{"formula": "Hg1 Mg3 Te4(110) surface", "sg": "P4̄3m", "case": "against: ZnTe", "xc": "r2SCAN+rVV10", "E_vac − E_VBM (semilocal DFT) [eV]": 5.88, "semi-local DFT electron affinity (EA) [eV]": 4.32}
{"formula": "MgSnF6", "sg": "R-3", "case": "(01-12) surface, atoms: as cut", "xc": "r2SCAN+rVV10", "E_vac − E_VBM (semilocal DFT) [eV]": 11.32, "semi-local DFT electron affinity (EA) [eV]": 5.01}
{"formula": "wurtzite-derived Zn₂PN₃(100) surface", "case": "atoms: as cut", "xc": "r2SCAN+rVV10", "E_vac − E_VBM (semilocal DFT) [eV]": 4.41, "semi-local DFT electron affinity (EA) [eV]": 1.28}
{"formula": "Al1 Cu1 S1 Te1(110) surface", "sg": "I2₁2₁2₁", "xc": "r2SCAN+rVV10", "E_vac − E_VBM (semilocal DFT) [eV]": 5.29, "semi-local DFT electron affinity (EA) [eV]": 4.14}